Simulation summary

low-density amorphous InGaZnO4 (5.53 g/cm³), In atom (bonded to 5 O; 3.79 Å from the defect) at an O vacancy holding two H (charge 0; as two H on metals; the missing O was bonded to 1 Ga and 2 Zn; nearest metals Zn at 1.7 Å, Ga at 2.2 Å, Zn at 2.6 Å, Zn at 3.3 Å and Ga at 3.7 Å)
functional: r2SCAN meta-GGA
remark: not checked against measurements; a learned potential made the glass; includes a lasting rearrangement of the glass; with the core hole its sign may differ
initial-state chemical shift of the In 1s binding energy from its mean in the defect-free film: 0.11 eV
initial-state In 1s core-level shift (CLS) from the same atom's binding energy in the pristine structure: 0.20 eV